Computed values

When Ni(iPr-dad)2 adsorbed on Ni/Si-terminated NiSi(111) precovered with 13.0 Si per nm² (1.54 nm² cell, iPr-dad: 1,4-diisopropyl-1,4-diazabutadiene) is calculated with rev-vdW-DF2 (remark: the search may have missed a lower arrangement of the layer), the net Bader charge of the adsorbate is 0.06 e, the work-function difference between the surface with and without the adsorbate is -0.84 eV and the maximum harmonic vibrational wavenumber of the adsorbate is 3079 cm^-1.
When adsorbed TiCl on Si–Ti-terminated C54-TiSi2(131) (lattice constants ordered a < b < c) is calculated with rev-vdW-DF2, the net Bader charge of the adsorbate is 0.45 e, the work function shift on adsorption at 1 adsorbate per 1.11 nm² is -0.05 eV and the maximum harmonic vibrational wavenumber of the adsorbate is 305 cm^-1.
We ran r2SCAN+rVV10 on SiMe3Cl adsorbed on bare α-quartz SiO2(0001), closed by siloxane bridges (coverage 0.70 per nm², intact) and found that its net Bader charge of the adsorbate is 0.01 e and its adsorption-induced change in vacuum level, ΔE_vac is -0.18 eV.
We ran rev-vdW-DF2 on BOC(CH3)(CHC(CH3)(O)) adsorbed on Cu(111) and found that its net Bader charge of the adsorbate is -0.07 e, its work function shift on adsorption at 1 adsorbate per 0.9 nm² is -1.35 eV and its maximum harmonic vibrational wavenumber of the adsorbate is 3092 cm^-1.
We ran rev-vdW-DF2 on RuO(hfac) on Ru(0001) (hfac: hexafluoroacetylacetonate) and found that its net Bader charge of the adsorbate is -1.63 e, its work function shift on adsorption at 1 adsorbate per 1.59 nm² is 0.11 eV and its maximum harmonic vibrational wavenumber of the adsorbate is 2993 cm^-1.
We ran r2SCAN+rVV10 on AlCl3 on AlN(0001) covered by F at three-quarters of a monolayer, counted per top Al atom (coverage 1.00 per nm², intact) (remark: partly dissociated, with a bond stretched by over 18%; the slab has an unscreened polarization field; at best metastable, as a reacted form is lower in r2SCAN+rVV10; a bond of the surface opens) and found that its net Bader charge of the adsorbate is 0.14 e and its adsorption-induced change in vacuum level, ΔE_vac is 0.86 eV.
When cyclo[CH2CH2CH2CH2CH2CH] adsorbed on Co(0001) is calculated with rev-vdW-DF2, the net Bader charge of the adsorbate is -0.30 e, the work function shift on adsorption at 1 adsorbate per 0.85 nm² is -0.92 eV and the maximum harmonic vibrational wavenumber of the adsorbate is 2965 cm^-1.
When RhCp(CO) adsorbed on Rh(111) is calculated with rev-vdW-DF2, the net Bader charge of the adsorbate is -0.34 e, the work function shift on adsorption at 1 adsorbate per 1.01 nm² is -0.76 eV and the maximum harmonic vibrational wavenumber of the adsorbate is 3091 cm^-1.
When Mo(C2H5) adsorbed on the Mo (110) facet is calculated with rev-vdW-DF2, the net Bader charge of the adsorbate is -0.16 e, the work function shift on adsorption at 1 adsorbate per 1.12 nm² is -0.73 eV and the maximum harmonic vibrational wavenumber of the adsorbate is 3014 cm^-1.
When SiMe4 adsorbed on W(110), with half a layer of O in threefold hollows (2×1) (coverage 0.88 per nm², intact) is calculated with r2SCAN+rVV10, the net Bader charge of the adsorbate is -0.01 e and the ΔΦ_ads is -0.27 eV.
We ran rev-vdW-DF2 on Ti(HBr)(NH)Br2 adsorbed on N/Ti-terminated TiN(100) (remark: some starts fell apart, so it may be short-lived) and found that its net Bader charge of the adsorbate is -0.54 e, its work function shift on adsorption at 1 adsorbate per 1.07 nm² is 0.49 eV and its maximum harmonic vibrational wavenumber of the adsorbate is 3416 cm^-1.
We ran r2SCAN+rVV10 on SiH(NMe2)3 adsorbed on bare α-Al2O3(0001) (coverage 0.73 per nm², intact) and found that its net Bader charge of the adsorbate is 0.01 e and its adsorption-induced change in vacuum level, ΔE_vac is -1.24 eV.
When HexSH adsorbed on amorphous Si3N4 with 4.3 NH2 and 4.3 NH per nm² (coverage 0.86 per nm², intact) is calculated with r2SCAN+rVV10 (remark: one small patch, and a learned potential made the glass; the surface is metastable, as it has a lower form), the net Bader charge of the adsorbate is -0.03 e and the adsorption-induced change in vacuum level, ΔE_vac is 0.07 eV.
We ran rev-vdW-DF2 on SiCl3 adsorbed on the Ni (111) facet and found that its net Bader charge of the adsorbate is -0.18 e, its work function shift on adsorption at 1 adsorbate per 0.85 nm² is 0.13 eV and its maximum harmonic vibrational wavenumber of the adsorbate is 520 cm^-1.
We ran rev-vdW-DF2 on CHC adsorbed on the Al/Ir termination of IrAl(110) and found that its net Bader charge of the adsorbate is -1.10 e, its work function shift on adsorption at 1 adsorbate per 1.02 nm² is -0.33 eV and its maximum harmonic vibrational wavenumber of the adsorbate is 3028 cm^-1.
We ran rev-vdW-DF2 on CH3CH2CH adsorbed on Pt(111) and found that its net Bader charge of the adsorbate is 0.04 e, its work function shift on adsorption at 1 adsorbate per 1.29 nm² is -0.56 eV and its maximum harmonic vibrational wavenumber of the adsorbate is 3017 cm^-1.
We ran r2SCAN+rVV10 on AlMe2Cl adsorbed on GaAs(100)-(2×2), ending in As dimers with one H each (coverage 0.78 per nm², intact) and found that its net Bader charge of the adsorbate is -0.04 e and its adsorption-induced change in vacuum level, ΔE_vac is 0.30 eV.
We ran rev-vdW-DF2 on cyclo-[C(CHCH3)CCCHCH] on Si-terminated NiSi2(111) and found that its net Bader charge of the adsorbate is -2.32 e, its work function shift on adsorption at 1 adsorbate per 1.15 nm² is -0.40 eV and its maximum harmonic vibrational wavenumber of the adsorbate is 3120 cm^-1.
We ran rev-vdW-DF2 on Al(C2H5)3* on Al/Ni-terminated NiAl(110) precovered with 4.3 CO/nm² (0.94 nm² cell) (remark: it may split as it lands) and found that its net Bader charge of the adsorbate is 0.24 e, its work-function difference between the surface with and without the adsorbate is -0.43 eV and its maximum harmonic vibrational wavenumber of the adsorbate is 3002 cm^-1.
We ran r2SCAN+rVV10 on acetylacetone (enol) adsorbed on bare hexagonal La2O3(0001) (coverage 0.83 per nm², intact) (remark: at best metastable, as a reacted form is lower in r2SCAN+rVV10) and found that its net Bader charge of the adsorbate is -0.25 e and its adsorption-induced change in vacuum level, ΔE_vac is 0.12 eV.
We ran r2SCAN+rVV10 on OH adsorbed on bare Ti(0001) (coverage 0.84 per nm², intact) (remark: the slab's magnetism is unchecked; the slab's magnetism is probably much exaggerated; at best metastable, as a reacted form is lower in r2SCAN+rVV10; some Bader basins are ill defined) and found that its net Bader charge of the adsorbate is -0.76 e.
We ran rev-vdW-DF2 on Mo(cyclo[CCHCHCHCHCH]) adsorbed on Mo/Si-terminated tetragonal MoSi2(110) and found that its net Bader charge of the adsorbate is -0.18 e, its work function shift on adsorption at 1 adsorbate per 1.25 nm² is -0.52 eV and its maximum harmonic vibrational wavenumber of the adsorbate is 3112 cm^-1.
When SiMe3Cl adsorbed on fluorinated rutile SnO2(110), with 4.7 terminal F and 4.7 bridging F per nm² (coverage 0.78 per nm², intact) is calculated with r2SCAN+rVV10, the net Bader charge of the adsorbate is 0.11 e and the adsorption-induced change in vacuum level, ΔE_vac is -0.73 eV.
We ran rev-vdW-DF2 on Al(CH3CH(CH2)CH3)Cp adsorbed on Al-terminated γ-TiAl(110) and found that its net Bader charge of the adsorbate is -0.46 e, its work function shift on adsorption at 1 adsorbate per 1.83 nm² is -0.19 eV and its maximum harmonic vibrational wavenumber of the adsorbate is 3139 cm^-1.
When HCl on aminated m-HfO2(001) with 3.8 nm⁻² of bridging NH2 and 3.8 nm⁻² of bridging OH (coverage 0.95 per nm², intact) is calculated with r2SCAN+rVV10 (remark: the surface is metastable, as it has a lower form; at best metastable, as a reacted form is lower in r2SCAN+rVV10), the net Bader charge of the adsorbate is -0.06 e and the adsorption-induced change in vacuum level, ΔE_vac is 0.60 eV.
We ran rev-vdW-DF2 on SiF2N(CH3)2 adsorbed on the Co/Si termination of CoSi2(110) and found that its net Bader charge of the adsorbate is -0.17 e, its work function shift on adsorption at 1 adsorbate per 1.21 nm² is -0.33 eV and its maximum harmonic vibrational wavenumber of the adsorbate is 3019 cm^-1.
When HCl adsorbed on Ir(111) precovered with 6.8 Cl per nm² (1.03 nm² cell) is calculated with rev-vdW-DF2 (remark: an adsorbed state may be short-lived), the net Bader charge of the adsorbate is -0.03 e, the work-function difference between the surface with and without the adsorbate is 0.30 eV and the maximum harmonic vibrational wavenumber of the adsorbate is 2518 cm^-1.
When SiH2I2 on the clean bixbyite Y2O3(111) surface (coverage 0.52 per nm², intact) is calculated with r2SCAN+rVV10 (remark: at best metastable, as a reacted form is lower in r2SCAN+rVV10), the net Bader charge of the adsorbate is -0.01 e and the adsorption-induced change in vacuum level, ΔE_vac is -0.24 eV.
When GaMe3 adsorbed on Si(100)-(2×1), with one NH2 and one H on each dimer, and every NH2 on the same side of the row (coverage 0.85 per nm², intact) is calculated with r2SCAN+rVV10, the net Bader charge of the adsorbate is -0.11 e and the adsorption-induced change in vacuum level, ΔE_vac is 0.62 eV.
When adsorbed Rh(C2H4)2 on the Si-terminated (011) surface of MnP-type RhSi (axis convention b < a < c) is calculated with rev-vdW-DF2, the net Bader charge of the adsorbate is -0.19 e, the work function shift on adsorption at 1 adsorbate per 1.58 nm² is -0.44 eV and the maximum harmonic vibrational wavenumber of the adsorbate is 3129 cm^-1.
When SiH(NMe2)3 adsorbed on hydroxylated monoclinic ZrO2(-111), with 4.5 bridging OH per nm² (coverage 0.75 per nm², intact) is calculated with r2SCAN+rVV10 (remark: a bond of the surface opens), the net Bader charge of the adsorbate is 0.08 e and the adsorption-induced change in vacuum level, ΔE_vac is -0.67 eV.
We ran rev-vdW-DF2 on SiH adsorbed on the Co/Si termination of CoSi(100) and found that its net Bader charge of the adsorbate is 0.08 e, its work function shift on adsorption at 1 adsorbate per 1.17 nm² is 0.18 eV and its maximum harmonic vibrational wavenumber of the adsorbate is 1578 cm^-1.